DFT results

Calculations on AgHoS2 (space group P43212, tetragonal) with r²SCANh (remark: 4f levels left out) yield a calculated Eg (direct) of 2.60 eV and a calculated band gap with SOC of 2.59 eV. Calculations on TbK3F6 (space group P21/c, monoclinic) with hybrid DFT (HSE06) (remark: 4f levels left out) yield a calculated E_gap of 8.69 eV.